Computed values

Crystal; Symmetry; Method; Atomic volume [Å^3/atom]
Ag2ScAlS2Te2; C2; r²SCAN; 27.0
Ca3PClBr2; P4/mmm; optB88-vdW; 27.9
TaVSi; P4/nmm; GGA-PBEsol; 14.4
C2H6Br5SeTa; Cmc21; rVV10; 19.6